r²SCAN predicts that Ti4Zn5Ga in C2/m has an electric field gradient Vzz at Ga of 9.15 ×10²¹ V/m², an EFG asymmetry (Ga) of 0.67, a size of the Ga NMR quadrupolar coupling CQ of 37.8 MHz and a Ga NQR frequency ν_NQR (highest line) of 20.3 MHz. r²SCAN+U gives tetragonal Sr2Pb2Cu2RuO8Cl in P4/mmm an electric field gradient Vzz at Sr of 2.40 ×10²¹ V/m², an EFG asymmetry (Sr) of 0.00, a size of the Sr NMR quadrupolar coupling CQ of 17.7 MHz, a Sr NQR frequency ν_NQR (highest line) of 2.95 MHz, an electric field gradient Vzz at Pb of -19.9 ×10²¹ V/m² and an EFG asymmetry (Pb) of 0.00. r²SCAN gives K4GeO4 in P-1 an electric field gradient Vzz at Ge of 1.67 ×10²¹ V/m², an EFG asymmetry (Ge) of 0.94, a size of the Ge NMR quadrupolar coupling CQ of 7.92 MHz and a Ge NQR frequency ν_NQR (highest line) of 1.22 MHz. r²SCAN gives monoclinic Ca2Mn2O2SeS in Cm an electric field gradient Vzz at Se of -4.75 ×10²¹ V/m², an EFG asymmetry (Se) of 0.77, an electric field gradient Vzz at S of -1.90 ×10²¹ V/m², an EFG asymmetry (S) of 0.30, a size of the S NMR quadrupolar coupling CQ of 3.19 MHz and a S NQR frequency ν_NQR (highest line) of 1.62 MHz.